DFT results

Q: What does ωB97M-V/SMD//B3LYP-D4 give for Ge–Si bond cleavage in GeH2(SiH3)-SiH3 (a cluster model of SiGe) by H2F3⁻ in aqueous solution (reactants plus 3 explicit H2O, etchant conc. 1 M, direct non-adduct route) (remark: this method missed its lab check)?
A: The G(reactant complex) − G(separated reactants) at 25 °C is 31.1 kJ/mol, the free-energy barrier from the separated reactants at 25 °C for forming Ge–F and breaking Ge–Si with 2 H transfers is 168.8 kJ/mol and the ΔG_PC relative to isolated reactants (T = 25 °C) is 20.0 kJ/mol.

Q: What does r2SCAN-D4/SMD//B3LYP-D4 give for In–O hydrolysis (cluster: In(OH)F(H2O)-OIn(OH)2(H2O), model for: In2O3, reagent and solvent: water) (hydrolysis pathway, in pure water, 3 extra water molecules treated explicitly) (remark: this method missed its lab check; includes the metal's uptake of water; the metal may hold too few waters; forms with a further bridge, which can be much lower, were left out)?
A: The G(reactant complex) − G(separated reactants) at 25 °C is -59.0 kJ/mol, the G(TS) − ΣG(isolated reactants) for In–O bond cleavage at 25 °C is -15.1 kJ/mol and the ΔG_PC relative to isolated reactants (T = 25 °C) is -25.4 kJ/mol.

Q: What does ωB97M-V/SMD//B3LYP-D4 give for the aqueous cleavage of the Si-N bond of Si(OH)3-NHBH2 (a cluster model of SiBN) by H3PO4 (3 further explicit waters, etchant at 1 mol/L, direct path with no adduct) (remark: this method missed its lab check)?
A: The G(reactant complex) − G(separated reactants) at 25 °C is 18.3 kJ/mol, the relative free energy of the TS (Si-O formation and Si-N cleavage, separated reactants = 0, 25 °C) is 99.5 kJ/mol and the ΔG_PC relative to isolated reactants (T = 25 °C) is -27.8 kJ/mol.

Task: estimate the ωB97M-V/SMD//B3LYP-D4 result for the aqueous cleavage of the Si-N bond of Si(NH2)3-NHSi(NH2)3 (a cluster model of silicon nitride) by water (helped by H3PO4) (3 further explicit waters, etchant at 1 mol/L, associative path) (remark: this method missed its lab check).
Answer: G(reactant complex) − G(separated reactants) at 25 °C -32.4 kJ/mol, Gibbs free energy change at 25 °C from the separated reactants to transition state 1 (Si-O bond-forming step) -4.0 kJ/mol, ΔG(INT1, adduct) at 25 °C relative to separated reactants -25.5 kJ/mol, ΔG(separated reactants → adduct Int2) at 25 °C -37.6 kJ/mol, Gibbs free energy of TS3 (H transfer) relative to the separated reactants at 25 °C -22.7 kJ/mol and G_rel of the 3rd intermediate (adduct, T = 25 °C, zero at isolated reactants) -57.0 kJ/mol

Q: What does LC-ωPBE-D3(BJ)/SMD//B3LYP-D4 give for the aqueous cleavage of the Si-O bond of Si(CH3)3-OSi(CH3)2(OSi(CH3)3) by acid hydrolysis with H3O⁺ (reactants plus 3 explicit H2O, etchant conc. 1 M, direct non-adduct route) (remark: this method missed its lab check; probably too high, as the hydronium must stay beside the bond)?
A: The G(reactant complex) − G(separated reactants) at 25 °C is 22.7 kJ/mol, the Gibbs energy of the transition state relative to the separated reactants (Si-O forms and Si-O breaks, 25 °C) is 89.0 kJ/mol and the ΔG_PC relative to isolated reactants (T = 25 °C) is 35.3 kJ/mol.

Q: What does LC-ωPBE-D3(BJ)/SMD//B3LYP-D4 give for acidic V–O hydrolysis (cluster: VO(OH)2-OVO(OH)2, model for: V2O5, etchant: aq. H3O⁺) (3 more waters included explicitly, 1 mol dm⁻³ etchant, proceeds by hydrolysis) (remark: this method missed its lab check; probably too high, as the hydronium must stay beside the bond; includes the metal's uptake of water; the metal may hold too few waters; forms with a further bridge, which can be much lower, were left out)?
A: The G(reactant complex) − G(separated reactants) at 25 °C is 54.3 kJ/mol, the G(TS) − ΣG(isolated reactants) for V–O bond cleavage at 25 °C is 68.6 kJ/mol and the ΔG_PC relative to isolated reactants (T = 25 °C) is 56.8 kJ/mol.

Task: estimate the ωB97M-V/SMD//B3LYP-D4 result for the aqueous cleavage of the Si-N bond of SiH2(NH2)-NHSiH3 (a cluster model of hydrogen-rich nitride or polysilazane) by water (helped by H3PO4) (3 further explicit waters, etchant at 1 mol/L, associative path) (remark: this method missed its lab check).
Answer: G(reactant complex) − G(separated reactants) at 25 °C 4.4 kJ/mol, Gibbs free energy change at 25 °C from the separated reactants to transition state 1 (Si-O bond-forming step) 9.2 kJ/mol, ΔG(INT1, adduct) at 25 °C relative to separated reactants -29.3 kJ/mol, ΔG‡ of TS2 (2 H transfers) measured from the separated reactants at 25 °C 5.0 kJ/mol, ΔG(separated reactants → adduct Int2) at 25 °C -37.6 kJ/mol and Gibbs energy ΔG of transition state 3 (silicon–oxygen bond formation) at 25 °C with respect to the reactants at infinite separation -9.9 kJ/mol

Q: What does r2SCAN-D4/SMD//B3LYP-D4 give for the hydrolytic cleavage by liquid water of the Si–O bond in Si(OSiH3)2(NH2)-OSiH3 (a molecular model of SiO_xN_y) (extra explicit H2O: 3, medium: pure water, mechanism: associative) (remark: this method missed its lab check)?
A: The G(reactant complex) − G(separated reactants) at 25 °C is 20.7 kJ/mol, the Gibbs activation energy ΔG‡ of TS1 measured from the separate reactants (3 H transfers with formation of the Si-O bond, 25 °C) is 64.3 kJ/mol, the ΔG(separated reactants → intermediate adduct) at 25 °C is -12.9 kJ/mol, the relative Gibbs energy of TS2 (Si-O cleavage and H transfer, 25 °C, separated reactants = 0) is 60.5 kJ/mol and the ΔG_PC relative to isolated reactants (T = 25 °C) is -2.2 kJ/mol.

Q: What does ωB97M-V/SMD//B3LYP-D4 give for the aqueous cleavage of the Ge-N bond of Ge(OH)3-NHGeH3 (a cluster model of germanium oxynitride) by HCl (3 extra explicit H2O, [preassociated etchant] = 1 M, associative mechanism) (remark: this method missed its lab check)?
A: The G(reactant complex) − G(separated reactants) at 25 °C is -29.7 kJ/mol, the Gibbs free energy change at 25 °C from the separated reactants to transition state 1 (Ge-Cl bond-forming step) is -22.6 kJ/mol, the ΔG(separated reactants → intermediate adduct) at 25 °C is -33.1 kJ/mol, the G_rel(TS2) at 25 °C (Ge–N bond rupture, isolated reactants = 0) is 5.8 kJ/mol and the ΔG_PC relative to isolated reactants (T = 25 °C) is -38.6 kJ/mol.

Q: What does ωB97M-V/SMD//B3LYP-D4 give for the aqueous cleavage of the Si-O bond of Si(OSiH3)(CH3)2-OSiH3 (a cluster model of a low-k organosilicate) by water (3 further explicit waters, in pure water, associative path) (remark: this method missed its lab check)?
A: The G(reactant complex) − G(separated reactants) at 25 °C is 24.7 kJ/mol, the Gibbs free energy change at 25 °C from the separated reactants to transition state 1 (Si-O bond-forming step) is 125.3 kJ/mol, the ΔG(INT1, adduct) at 25 °C relative to separated reactants is 115.7 kJ/mol, the ΔG(separated reactants → adduct Int2) at 25 °C is 129.4 kJ/mol and the ΔG_PC relative to isolated reactants (T = 25 °C) is 34.5 kJ/mol.

Task: estimate the LC-ωPBE-D3(BJ)/SMD//B3LYP-D4 result for SiH(SiH3)2-H + H2O (aqueous Si–H cleavage, H3PO4-assisted, Si cluster model) (reactants plus 3 explicit H2O, etchant conc. 1 M, direct non-adduct route) (remark: this method missed its lab check).
Answer: G(reactant complex) − G(separated reactants) at 25 °C 23.5 kJ/mol, Gibbs free energy of activation for Si–O bond formation, Si–H bond cleavage and 4 H transfers at 25 °C relative to the separated reactants 129.2 kJ/mol and ΔG_PC relative to isolated reactants (T = 25 °C) -14.2 kJ/mol

Task: estimate the r2SCAN-D4/SMD//B3LYP-D4 result for Si–Ge bond cleavage by aqueous OH⁻ in Si(OSiH3)3-GeH3 (a cluster model of SiGe beneath its native oxide) (3 additional explicit H₂O, etchant at 1 mol L⁻¹, associative reaction path) (remark: this method missed its lab check).
Answer: G(reactant complex) − G(separated reactants) at 25 °C 34.2 kJ/mol, Gibbs free energy change at 25 °C from the separated reactants to transition state 1 (Si-O bond-forming step) 41.9 kJ/mol, ΔG(INT1, adduct) at 25 °C relative to separated reactants 0.9 kJ/mol, G_rel(TS2) at 25 °C (Si–Ge bond rupture, isolated reactants = 0) 11.0 kJ/mol, ΔG of the second intermediate vs. separated reactants (bond broken, new group bound to the center, 25 °C) -41.6 kJ/mol and Gibbs free energy of TS3 (H transfer) relative to the separated reactants at 25 °C -40.3 kJ/mol

Task: estimate the r2SCAN-D4/SMD//B3LYP-D4 result for the reaction of F⁻(aq) with the low-k SiOCH model cluster SiF3-CH3 that breaks the Si–C bond (no further explicit waters, etchant at 1 mol/L, associative path) (remark: this method missed its lab check; with so few waters the separated reactants lie too high, so the etchant seems too reactive).
Answer: G(reactant complex) − G(separated reactants) at 25 °C 13.5 kJ/mol and ΔG(separated reactants → intermediate adduct) at 25 °C -88.5 kJ/mol

Q: What does PBE0-D3(BJ)/SMD//B3LYP-D4 give for the aqueous cleavage of the Si-N bond of Si(NH2)3-NHSiH3 (a cluster model of silicon nitride) by NH2OH (by its O) (3 additional explicit H₂O, etchant at 1 mol L⁻¹, associative reaction path) (remark: this method missed its lab check)?
A: The G(reactant complex) − G(separated reactants) at 25 °C is 7.9 kJ/mol, the Gibbs free energy of the first transition state (Si-O bond formation and H transfer) relative to the separated reactants at 25 °C is 63.6 kJ/mol, the ΔG(INT1, adduct) at 25 °C relative to separated reactants is 0.8 kJ/mol, the ΔG(separated reactants → adduct Int2) at 25 °C is 49.4 kJ/mol, the Gibbs energy ΔG at 25 °C of transition state 3 (silicon–nitrogen bond cleavage accompanied by hydrogen transfer) referenced to infinitely separated reactants is 56.2 kJ/mol and the ΔG_PC relative to isolated reactants (T = 25 °C) is -24.9 kJ/mol.

Q: What does ωB97M-V/C-PCM//B3LYP-D4 give for Ge–Si bond cleavage in Ge(SiH3)2F-SiH3 (a cluster model of SiGe) by OH⁻ in aqueous solution (3 additional explicit H₂O, etchant at 1 mol L⁻¹, associative reaction path) (remark: this method missed its lab check)?
A: The G(reactant complex) − G(separated reactants) at 25 °C is 15.0 kJ/mol, the Gibbs activation energy ΔG‡ of TS1 measured from the separate reactants (2 H transfers with formation of the Ge-O bond, 25 °C) is 29.1 kJ/mol, the ΔG(INT1, adduct) at 25 °C relative to separated reactants is -15.9 kJ/mol, the G_rel(TS2) at 25 °C (Ge–Si bond rupture, isolated reactants = 0) is 102.4 kJ/mol, the ΔG of the second intermediate vs. separated reactants (bond broken, new group bound to the center, 25 °C) is 73.3 kJ/mol and the Gibbs free energy of TS3 (H transfer) relative to the separated reactants at 25 °C is 83.6 kJ/mol.

Q: What does ωB97M-V/SMD//B3LYP-D4 give for the rupture of the Si–O bond of SiF3-OB(OH)2 (a molecular model of borosilicate glass) by the HF2⁻ anion in water (3 additional explicit H₂O, etchant at 1 mol L⁻¹, associative reaction path) (remark: this method missed its lab check)?
A: The G(reactant complex) − G(separated reactants) at 25 °C is 16.3 kJ/mol, the ΔG(INT1, adduct) at 25 °C relative to separated reactants is -31.0 kJ/mol, the ΔG_TS2 (Si-O bond forming + H transfer, T = 25 °C, relative to the free reactants) is -11.7 kJ/mol, the ΔG(separated reactants → adduct Int2) at 25 °C is -26.1 kJ/mol, the free energy of the third transition state (2 hydrogen transfers) relative to the isolated reactants at 25 °C is -20.4 kJ/mol and the G_rel of the 3rd intermediate (adduct, T = 25 °C, zero at isolated reactants) is -25.2 kJ/mol.